Calculated properties

TiPtSi [F-43m, No. 216] | GGA-PBEsol (remark: doubtful) | orientationally averaged electronic relative permittivity εr,∞: 17.99 | polarization-averaged long-wavelength refractive index: 4.241
InGa5As6 [Pm, No. 6], C_As center (site 2 of 6), 1 in every 24 substituted | r²SCAN | calculated largest spacing between adjacent energy levels near the Fermi level: 0.661 eV | calculated energy gap between occupied and unoccupied states: 0.000 eV
GaScAl2O6 [R3, No. 146] | GGA-PBEsol (remark: doubtful: it includes the strain energy of another functional's geometry) | mixing energy relative to GaAl3O6 and GaSc3O6 in the R3 structure: 32.07 meV/atom
Sn3Ge3Si4 [R3m, No. 160] | GGA-PBEsol | lattice constant a: 4.129 angstrom | c-axis lattice parameter: 50.63 angstrom